Computed values

formula; space group; system; theory; remark; surface energy [J/m2]
CdZn₂S₂Te; P3m1, no. 156; (112̄0) surface, 4.1 Å slab; SevenNet-l3i5 (machine-learned potential); -; 0.19
Mn₂Fe₅Co; P3m1, no. 156; (112̄0) surface, 4.9 Å slab; MEAM (force field); doubtful: the cells may differ in a second way, such as a distortion that only some of them made, so their differences needn't come from the stated change; 2.12